Calculated properties

At the AM05 level, Ba$_{2}$SrZn$_{3}$O$_{6}$ [#5] shows a BaZnO$_{2}$–SrZnO$_{2}$ mixing energy (P3121 endmembers as reference) of 1.523 meV/atom.